| compound | space group | method | result |
|---|---|---|---|
| AlAs6Ga7In4P6 | P1 | PET-OMAD-S+D3(BJ) (machine-learned potential) | G_Hill 33.96 GPa; VRH Young's modulus 87.97 GPa; highest Γ-point phonon frequency of the simulation cell 398.5 cm⁻¹; mixing energy relative to In2Ga4P3As3 and In2Al4P3As3 in the P1 structure 2.270 meV/atom; Poisson's ratio (Voigt–Reuss–Hill average) 0.295; Vickers hardness (empirical model) 5.128 GPa |
| FeMo2Ta3 | P4/mmm | EAM (force field) | G_Hill 74.99 GPa; VRH Young's modulus 199.8 GPa; single-crystal elastic constant C11 265.5 GPa; single-crystal elastic constant C12 163.7 GPa; single-crystal elastic constant C13 158.5 GPa; single-crystal elastic constant C33 289.8 GPa |
| Co4Pt | I4/m | PET-OMat-S (machine-learned potential) | G_Hill 85.39 GPa; VRH Young's modulus 215.1 GPa; single-crystal elastic constant C11 242.4 GPa; single-crystal elastic constant C12 88.86 GPa; single-crystal elastic constant C13 117.0 GPa; single-crystal elastic constant C33 210.4 GPa |
| Au2N4SeTe | P1 | r2SCAN+D3(BJ) | G_Hill 4.70 GPa; VRH Young's modulus 12.39 GPa; mixing energy relative to AuN2Te and AuN2Se in the P-1 structure 1.174 meV/atom; Poisson's ratio (Voigt–Reuss–Hill average) 0.318 |
| AuAg2In | P-3m1 | PET-OMat-S (machine-learned potential) | G_Hill 10.34 GPa; VRH Young's modulus 29.66 GPa; single-crystal elastic constant C11 77.88 GPa; single-crystal elastic constant C12 69.97 GPa; single-crystal elastic constant C13 66.77 GPa; single-crystal elastic constant C33 138.5 GPa |
| AlPtTcTi | F-43m | SevenNet-l3i5 (machine-learned potential) | G_Hill 39.91 GPa; VRH Young's modulus 112.5 GPa; single-crystal elastic constant C11 226.3 GPa; single-crystal elastic constant C12 199.4 GPa; single-crystal elastic constant C44 79.37 GPa; Poisson's ratio (Voigt–Reuss–Hill average) 0.410 |
| geikielite (MgO3Ti) | R-3 | DFT (r2SCAN) | G_Hill 96.77 GPa; VRH Young's modulus 246.6 GPa; single-crystal elastic constant C11 349.0 GPa; single-crystal elastic constant C12 147.5 GPa; single-crystal elastic constant C13 94.36 GPa; single-crystal elastic constant C33 286.5 GPa |
| AsO8Sc2V | I-4m2 | PET-OMat-S+D3(BJ) (machine-learned potential) | G_Hill 57.80 GPa; VRH Young's modulus 154.0 GPa; single-crystal elastic constant C11 257.1 GPa; single-crystal elastic constant C12 68.00 GPa; single-crystal elastic constant C13 106.7 GPa; single-crystal elastic constant C33 318.0 GPa |
| BaO6SrTi2 | R3m | N12 | G_Hill 55.26 GPa; VRH Young's modulus 144.4 GPa; single-crystal elastic constant C11 270.1 GPa; single-crystal elastic constant C12 83.09 GPa; single-crystal elastic constant C13 45.54 GPa; single-crystal elastic constant C33 241.2 GPa |
| MoW6 | Fmmm | EAM (force field) | G_Hill 153.7 GPa; VRH Young's modulus 394.8 GPa; Poisson's ratio (Voigt–Reuss–Hill average) 0.284 |
| CaIn4Ti2 | I4/mmm | PET-OMat-S (machine-learned potential) | G_Hill 30.74 GPa; VRH Young's modulus 78.86 GPa; single-crystal elastic constant C11 90.25 GPa; single-crystal elastic constant C12 45.70 GPa; single-crystal elastic constant C13 46.31 GPa; single-crystal elastic constant C33 87.20 GPa |
| PoSr | Fm-3m | DFT (r2SCAN) | G_Hill 19.76 GPa; VRH Young's modulus 48.91 GPa; single-crystal elastic constant C11 73.34 GPa; single-crystal elastic constant C12 9.96 GPa; single-crystal elastic constant C44 14.26 GPa; Poisson's ratio (Voigt–Reuss–Hill average) 0.238 |
| H8HfSe4Zr3 | R3m | DFT-PBEsol | G_Hill 72.41 GPa; VRH Young's modulus 178.3 GPa; single-crystal elastic constant C11 236.1 GPa; single-crystal elastic constant C12 66.28 GPa; single-crystal elastic constant C13 37.30 GPa; single-crystal elastic constant C33 243.6 GPa |
| Co2Hf3Rh | P4/mmm | SevenNet-l3i5 (machine-learned potential) | G_Hill 14.92 GPa; VRH Young's modulus 43.47 GPa; single-crystal elastic constant C11 192.2 GPa; single-crystal elastic constant C12 150.1 GPa; single-crystal elastic constant C13 152.5 GPa; single-crystal elastic constant C33 215.1 GPa |
| Ac4O4BrCl3 | I4mm | MACE-MPA-0 (machine-learned potential) | G_Hill 27.42 GPa; VRH Young's modulus 71.80 GPa; highest Γ-point phonon frequency of the simulation cell 474.7 cm⁻¹; mixing energy relative to AcOBr and AcOCl in the P4/nmm structure 4.148 meV/atom; Poisson's ratio (Voigt–Reuss–Hill average) 0.309; longitudinal sound velocity vl (polycrystalline) 3.716 km s⁻¹ |
| La2Rh | R-3m | PET-OMat-S (machine-learned potential) | G_Hill 10.45 GPa; VRH Young's modulus 26.73 GPa; single-crystal elastic constant C11 55.13 GPa; single-crystal elastic constant C12 26.06 GPa; single-crystal elastic constant C13 18.10 GPa; single-crystal elastic constant C33 13.78 GPa |